PBEsol on r2SCAN geometries predicts that Fe impurity in orthorhombic TiSi2 (Cmcm) (rich limits from the elemental reference phases or the onset of spontaneous vacancy formation, neglecting secondary compound phases) (remark: not checked against measurements; this route is in doubt) has an equilibrium Ea for interstitial diffusion from the ground-state site, Ti-rich of 3.98 eV and an equilibrium Ea for interstitial diffusion from the ground-state site, Si-rich of 3.82 eV.

r²SCAN gives Ti impurity in orthorhombic ZrSi2 (Cmcm) (rich limits from the elemental reference phases or the onset of spontaneous vacancy formation, neglecting secondary compound phases) (remark: not checked against measurements) an equilibrium Ea for interstitial diffusion from the ground-state site, Zr-rich of 3.76 eV and an equilibrium Ea for interstitial diffusion from the ground-state site, Si-rich of 4.86 eV.

r²SCAN predicts that Pd impurity in orthorhombic MoN (Pnma) (rich limits from the elemental reference phases or the onset of spontaneous vacancy formation, neglecting secondary compound phases) (remark: not checked against measurements; the perfect host can distort, which makes this less sure; this route is in doubt) has an equilibrium Ea for interstitial diffusion from the ground-state site, Mo-rich of 7.30 eV and an equilibrium Ea for interstitial diffusion from the ground-state site, N-rich of 8.32 eV.

PBEsol on r2SCAN geometries gives Si impurity in cubic HfC (Fm-3m) (rich limits from the elemental reference phases or the onset of spontaneous vacancy formation, neglecting secondary compound phases) (remark: not checked against measurements) an equilibrium Ea for interstitial diffusion from the ground-state site, Hf-rich of 6.16 eV and an equilibrium Ea for interstitial diffusion from the ground-state site, C-rich of 4.94 eV.

PBEsol on r2SCAN geometries predicts that V impurity in tetragonal Ta4N5 (I4/m) (rich limits from the elemental reference phases or the onset of spontaneous vacancy formation, neglecting secondary compound phases) (remark: not checked against measurements) has an equilibrium Ea for interstitial diffusion from the ground-state site, Ta-rich of 5.18 eV and an equilibrium Ea for interstitial diffusion from the ground-state site, N-rich of 7.64 eV.

optB86b-vdW on r2SCAN geometries predicts that Sb impurity in tetragonal MoSi2 (I4/mmm) (rich limits from the elemental reference phases or the onset of spontaneous vacancy formation, neglecting secondary compound phases) (remark: not checked against measurements; may not be converged with the cell's size; this route is in doubt) has an equilibrium Ea for interstitial diffusion from the ground-state site, Mo-rich of 8.44 eV and an equilibrium Ea for interstitial diffusion from the ground-state site, Si-rich of 7.75 eV.

optB86b-vdW on r2SCAN geometries predicts that Zn impurity in hexagonal TiB2 (P6/mmm) (rich limits from the elemental reference phases or the onset of spontaneous vacancy formation, neglecting secondary compound phases) (remark: not checked against measurements; may not be converged with the cell's size; this route is in doubt) has an equilibrium Ea for interstitial diffusion from the ground-state site, Ti-rich of 8.09 eV and an equilibrium Ea for interstitial diffusion from the ground-state site, B-rich of 8.85 eV.

PBEsol on r2SCAN geometries gives Sb impurity in cubic NiSi2 (Fm-3m) (rich limits from the elemental reference phases or the onset of spontaneous vacancy formation, neglecting secondary compound phases) (remark: not checked against measurements) an equilibrium Ea for interstitial diffusion from the ground-state site, Ni-rich of 5.93 eV and an equilibrium Ea for interstitial diffusion from the ground-state site, Si-rich of 5.25 eV.

r²SCAN gives Cr impurity in tetragonal Ta (P4_2/mnm) (remark: this method missed its lab check) a Q_int (equilibrium, from the most stable site) of 3.65 eV.

RPBE on r2SCAN geometries gives Cr impurity in orthorhombic TiSi (Pnma) (rich limits from the elemental reference phases or the onset of spontaneous vacancy formation, neglecting secondary compound phases) (remark: not checked against measurements) an equilibrium Ea for interstitial diffusion from the ground-state site, Ti-rich of 3.84 eV and an equilibrium Ea for interstitial diffusion from the ground-state site, Si-rich of 4.45 eV.

PBEsol on r2SCAN geometries predicts that V impurity in tetragonal WSi2 (I4/mmm) (rich limits from the elemental reference phases or the onset of spontaneous vacancy formation, neglecting secondary compound phases) (remark: not checked against measurements; may not be converged with the cell's size; this route is in doubt) has an equilibrium Ea for interstitial diffusion from the ground-state site, W-rich of 7.89 eV and an equilibrium Ea for interstitial diffusion from the ground-state site, Si-rich of 9.22 eV.

PBEsol on r2SCAN geometries gives Ge impurity in trigonal W2C (P-31m) (rich limits from the elemental reference phases or the onset of spontaneous vacancy formation, neglecting secondary compound phases) (remark: not checked against measurements) an equilibrium Ea for interstitial diffusion from the ground-state site, W-rich of 3.11 eV and an equilibrium Ea for interstitial diffusion from the ground-state site, C-rich of 3.22 eV.

r²SCAN predicts that Cr impurity in cubic ZrN (Fm-3m) (rich limits from the elemental reference phases or the onset of spontaneous vacancy formation, neglecting secondary compound phases) (remark: not checked against measurements) has an equilibrium Ea for interstitial diffusion from the ground-state site, Zr-rich of 5.79 eV and an equilibrium Ea for interstitial diffusion from the ground-state site, N-rich of 8.00 eV.

r²SCAN gives dissolved Re in NbSi2 (P6222) (rich limits set by the pure elements or spontaneous vacancies, ignoring other compounds) (remark: not checked against measurements) an equilibrium Ea for interstitial diffusion from the ground-state site, Nb-rich of 4.37 eV and an equilibrium Ea for interstitial diffusion from the ground-state site, Si-rich of 5.98 eV.

PBEsol on r2SCAN geometries predicts that Be impurity in hexagonal TaN (P-6m2) (rich limits from the elemental reference phases or the onset of spontaneous vacancy formation, neglecting secondary compound phases) (remark: not checked against measurements) has an equilibrium Ea for interstitial diffusion from the ground-state site, Ta-rich of 4.36 eV and an equilibrium Ea for interstitial diffusion from the ground-state site, N-rich of 6.60 eV.

r²SCAN gives Au impurity in tetragonal Nb4N3 (I4/mmm) (rich limits from the elemental reference phases or the onset of spontaneous vacancy formation, neglecting secondary compound phases) (remark: not checked against measurements) an equilibrium Ea for interstitial diffusion from the ground-state site, Nb-rich of 5.15 eV and an equilibrium Ea for interstitial diffusion from the ground-state site, N-rich of 6.78 eV.

optB86b-vdW on r2SCAN geometries gives dissolved Cd in TiC (Fm-3m) (rich limits set by the pure elements or spontaneous vacancies, ignoring other compounds) (remark: not checked against measurements) an equilibrium Ea for interstitial diffusion from the ground-state site, Ti-rich of 8.07 eV and an equilibrium Ea for interstitial diffusion from the ground-state site, C-rich of 7.20 eV.

r²SCAN predicts that dissolved Ge in Ta2N (P-31m) (rich limits set by the pure elements or spontaneous vacancies, ignoring other compounds) (remark: not checked against measurements; a lower, disordered structure isn't counted; this route is in doubt) has an equilibrium Ea for interstitial diffusion from the ground-state site, Ta-rich of 4.10 eV and an equilibrium Ea for interstitial diffusion from the ground-state site, N-rich of 5.19 eV.

r²SCAN predicts that Mo impurity in hexagonal Pd2Si (P-62m) (rich limits from the elemental reference phases or the onset of spontaneous vacancy formation, neglecting secondary compound phases) (remark: not checked against measurements; a lower, disordered structure isn't counted; this route is in doubt) has an equilibrium Ea for interstitial diffusion from the ground-state site, Pd-rich of 2.82 eV and an equilibrium Ea for interstitial diffusion from the ground-state site, Si-rich of 3.53 eV.

optB86b-vdW on r2SCAN geometries predicts that Re impurity in hexagonal ZrB2 (P6/mmm) (rich limits from the elemental reference phases or the onset of spontaneous vacancy formation, neglecting secondary compound phases) (remark: not checked against measurements; may not be converged with the cell's size; this route is in doubt) has an equilibrium Ea for interstitial diffusion from the ground-state site, Zr-rich of 9.67 eV and an equilibrium Ea for interstitial diffusion from the ground-state site, B-rich of 12.83 eV.